Calculated properties

formula  symmetry  case  functional  remark  result
Si(110) with adsorbed H covering the rest of the surface  -  band of the scissor of SiH2 bonded to C and Si (one mode per cell) at the reacting site after the step SiH3CH3(g) → SiH2CH3* + H* (at two bonded surface atoms (bare Si and bare Si)), A_cell = 1.3 nm²  rev-vdW-DF2  the product may have lower forms  harmonic wavenumber 901 cm-1
substrate-free film with 4 layers of cations cut parallel to (001) from a theta-phase Al2O3 crystal (C2/m)  -  orientation given in the axes of a 11.8 × 2.9 × 5.6 Å cell, both faces clean  LDA on r2SCAN+rVV10 geometries  not checked against measurements; it may have no barrier to the lower form; only metastable  surface energy (mean of both faces) 2.56 J/m2; energy relative to the bulk α (corundum, R-3c) phase 811.0 meV per cation; magnitude of the difference between its faces' vacuum levels 0.00 eV
fcc Ir Σ3(111)[1-10] symmetrical tilt grain boundary with Cl solute  -  solute in place of a boundary-plane Ir atom, 1 per 0.77 nm²  r2SCAN  this method missed its lab check  segregation energy from a substitutional site in bulk Ir (negative if bound) -0.19 eV
wurtzite AlN  P63mc  Pd on Al's site, neutral, 3 unpaired electrons, 1e20 defects/cm³, averaged over directions  PBEsol (partly with r2SCAN force constants) + T-matrix and Boltzmann transport  the same calculation in r2SCAN missed its lab check; leaves out scattering by the defect's spin or reorientation  reduction of the lattice thermal conductivity at 300 K 61 %; added thermal resistivity at 300 K 5.0 m K/kW